DFT results

| Crystal | Symmetry | System | Theory | Remark | Substitutional energy [eV] |
|---|---|---|---|---|---|
| L12 Pd3Sn | - | gallium-for-palladium substitution, 1 in every 24 substituted | HSE06 hybrid DFT | doubtful: it includes the strain energy of another functional's geometry | 0.06 |
| GaPO2S2 | #1 | antimony-for-sulfur substitution (site 1 of 2), 1 in every 12 substituted | PET-OMat-S (machine-learned potential) | - | 2.07 |
| Au9AgIn2 | P4/mmm | Ni substituting for Au (site 2 of 4), 1 in 18 | GGA-PBEsol | - | 0.16 |
| Ba2InSbSe5 | #4 | sulfur-for-selenium substitution (next to 1 In and 2 Sb), 1 in every 20 substituted | SevenNet-l3i5 (machine-learned potential) | - | -0.08 |
| cubic indium nitride | - | ruthenium-for-indium substitution, 1 in every 16 substituted | MACE-MPA-0 (machine-learned potential) | - | 2.63 |
| TiMn2Pt | #123 | molybdenum-for-titanium substitution, 1 in every 8 substituted | TM | doubtful: it includes the strain energy of another functional's geometry | 1.17 |
| YHBrI | #187 | lanthanum-for-yttrium substitution (site 2 of 2), 1 in every 8 substituted | PET-OMat-S+D3(BJ) (machine-learned potential) | - | -0.07 |
| La4Zn3Si5 | #187 | indium-for-zinc substitution (site 2 of 2), 1 in every 9 substituted | r2SCAN meta-GGA | doubtful | 0.29 |
| MgCu2SiSe4 | Pmn21 | Au substituting for Cu, 1 in 8 | HSE06 hybrid DFT | - | 0.86 |
| CaZnPtGe2 | #119 | titanium-for-calcium substitution, 1 in every 5 substituted | HSE06 hybrid DFT | doubtful: it includes the strain energy of another functional's geometry | 2.06 |
| BaNi2Ge | #194 | silicon-for-germanium substitution, 1 in every 8 substituted | PET-OMAD-S (machine-learned potential) | - | -0.28 |
| Ca2Ni4ZnP3 | #21 | sulfur-for-phosphorus substitution (5-fold site), 1 in every 9 substituted | PET-OMAD-S (machine-learned potential) | - | -0.12 |
| LaIrNi2 | #160 | manganese-for-iridium substitution, 1 in every 8 substituted | SOGGA | doubtful: it includes the strain energy of another functional's geometry | 0.98 |
| NbGaF6 | P312 | Mo substituting for Nb, 1 in 6 | GGA-PBEsol | - | 4.03 |
| IrSF | #160 | antimony-for-sulfur substitution, 1 in every 16 substituted | HSE06+D3(BJ) | doubtful: it includes the strain energy of another functional's geometry | 2.24 |
| yttrium hexaboride | #221 | cadmium-for-yttrium substitution, 1 in every 8 substituted | HSE06 hybrid DFT | - | 4.83 |
| H2CuSeO5 | #2 | fluorine-for-oxygen substitution (site 5 of 5), 1 in every 20 substituted | SevenNet-l3i5 (machine-learned potential) | - | -1.01 |
| Sc4Cu2GaAl | #166 | zinc-for-aluminum substitution, 1 in every 4 substituted | GGA-PBEsol | - | 0.18 |
| Ba3Au2Zn2P4 | #164 | silver-for-zinc substitution, 1 in every 8 substituted | r2SCAN meta-GGA | - | 0.38 |
| güggenite (MgCu2O3) | - | phosphorus-for-magnesium substitution, 1 in every 8 substituted | SevenNet-l3i5 (machine-learned potential) | - | 2.38 |
| MnFeCo2Ni4 | P-4m2 | Mo substituting for Mn, 1 in 4 | r2SCAN meta-GGA | - | 0.81 |
| Mg2ZrTiN4 | #10 | niobium-for-zirconium substitution, 1 in every 4 substituted | GGA-PBEsol | - | 0.95 |
| ε-iron monosilicide | - | silver-for-iron substitution, 1 in every 32 substituted | r2SCAN meta-GGA | - | 1.75 |
| Ca3Ag3Ga | P-1 | Cd substituting for Ga, 1 in 4 | r2SCAN meta-GGA | - | 0.30 |
| β-MoGe2 | I4/mmm | Sn substituting for Ge, 1 in 18 | HSE06 hybrid DFT | - | 0.87 |
| CsLi2BiBr6 | #148 | titanium-for-bismuth substitution, 1 in every 4 substituted | BEEF-vdW | doubtful: it includes the strain energy of another functional's geometry | -1.53 |
| Pb2Sn8Se5Te5 | #1 | arsenic-for-tellurium substitution (site 2 of 5), 1 in every 10 substituted | HSE06 hybrid DFT | - | 0.55 |
| Zr2Ni2P3 | P-1 | Fe substituting for Ni (site 1 of 2), 1 in 8 | r²SCAN+rVV10 | - | 0.82 |
| andalusite (Al2SiO5) | - | indium-for-aluminum substitution (6-fold site), 1 in every 8 substituted | r2SCAN meta-GGA | - | 4.44 |
| Zr3GaN2 | P63/mmc | P substituting for N, 1 in 12 | HSE06 hybrid DFT | - | 2.25 |
| calcium orthostannate | #55 | zirconium-for-calcium substitution, 1 in every 8 substituted | GGA-PBEsol | - | 0.98 |
| D022 NbPd3 | #139 | calcium-for-niobium substitution, 1 in every 9 substituted | HSE06 hybrid DFT | - | -0.24 |